DFT results

DFT (r2SCAN) predicts that yttrium disulfide (YS2) [P2_1/c] has a magnetic moment per atom of 0.00 Bohr magnetons per atom. r²SCAN+rVV10 predicts that Ba3V2O8 [R-3m] has a magnetic moment per atom of 0.00 Bohr magnetons per atom. DFT (r2SCAN) predicts that LiSrCu [C2/m] has a magnetic moment per atom of 0.00 Bohr magnetons per atom. r²SCAN+rVV10 gives Sc2SiTe4 [C2/m] a magnetic moment per atom of 0.00 Bohr magnetons per atom. vdW-DF-cx gives LaPd3H6 [R3] a magnetic moment per atom of 0.00 Bohr magnetons per atom. DFT (r2SCAN) gives BaHg [Pm-3m] a magnetic moment per atom of 0.00 Bohr magnetons per atom. hybrid DFT (HSE06) predicts that Sc2TiO5 [Cmc2_1] has a magnetic moment per atom of 0.00 Bohr magnetons per atom. DFT (r2SCAN) gives ScAsS [Pnma] a magnetic moment per atom of 0.00 Bohr magnetons per atom. DFT (r2SCAN) gives beta-zinc pyrovanadate a magnetic moment per atom of 0.00 Bohr magnetons per atom. DFT (r2SCAN) predicts that LiCaNi2Ge2 [P-3m1] has a magnetic moment per atom of 0.00 Bohr magnetons per atom. r²SCAN+U gives MgNiAs2O7 [P21/c] a magnetic moment per atom of 0.00 Bohr magnetons per atom. DFT (r2SCAN) predicts that La3CoZn [P2_1/m] (remark: the magnetic order is undecided) has a magnetic moment per atom of 0.14 Bohr magnetons per atom. DFT (r2SCAN) predicts that La12Ni6Zn [Im-3] has a magnetic moment per atom of 0.00 Bohr magnetons per atom. DFT (r2SCAN) gives Sc3Ni2Zn3 [Cmcm] a magnetic moment per atom of 0.00 Bohr magnetons per atom. DFT (r2SCAN) gives magnesium orthosilicate (Mg2SiO4) [Cmc2_1] a magnetic moment per atom of 0.00 Bohr magnetons per atom. DFT (r2SCAN) predicts that LiAg3O4 [P-1] has a magnetic moment per atom of 0.00 Bohr magnetons per atom. DFT (r2SCAN) gives CuAs3 [Pmmn] a magnetic moment per atom of 0.00 Bohr magnetons per atom. DFT (r2SCAN) predicts that Pd2Tl [Pnma] has a magnetic moment per atom of 0.00 Bohr magnetons per atom. DFT (r2SCAN) gives Mg2Ni2Sn [Immm] a magnetic moment per atom of 0.00 Bohr magnetons per atom. r²SCAN+rVV10 gives Ag3Ta7O19 [P6_3/m] a magnetic moment per atom of 0.00 Bohr magnetons per atom. DFT (r2SCAN) gives Ag2Au9In [C2/m] a magnetic moment per atom of 0.00 Bohr magnetons per atom. hybrid DFT (HSE06) predicts that BaTeS3 [Pnma] has a magnetic moment per atom of 0.00 Bohr magnetons per atom. DFT (r2SCAN) gives Nd3W2N6 [I4/mmm] (remark: 4f moments left out) a magnetic moment per atom of 0.00 Bohr magnetons per atom. DFT (r2SCAN) predicts that ScInSn [Cmcm] has a magnetic moment per atom of 0.00 Bohr magnetons per atom. vdW-DF-cx predicts that InGeTe3 [P-31m] has a magnetic moment per atom of 0.00 Bohr magnetons per atom. r²SCAN+rVV10 gives potassium tetraamidozincate (K2Zn(NH2)4) [P-1] a magnetic moment per atom of 0.00 Bohr magnetons per atom. r²SCAN0 predicts that calcium metaborate (CaB2O4) [Pbcn] has a magnetic moment per atom of 0.00 Bohr magnetons per atom. DFT (r2SCAN) gives MgNiGe2O6 [R3] (remark: the magnetic order is undecided) a magnetic moment per atom of 0.20 Bohr magnetons per atom. revTPSS gives Cu5Zn2Ge [I4/mmm] a magnetic moment per atom of 0.00 Bohr magnetons per atom. DFT (r2SCAN) predicts that MnNb3S6 [P6_322] has a magnetic moment per atom of 0.43 Bohr magnetons per atom. DFT (r2SCAN) predicts that Gd(CN2)Cl [P2_1/m] has a magnetic moment per atom of 0.00 Bohr magnetons per atom. DFT (r2SCAN) predicts that PrAg2Si2 [I4/mmm] (remark: 4f moments left out) has a magnetic moment per atom of 0.00 Bohr magnetons per atom.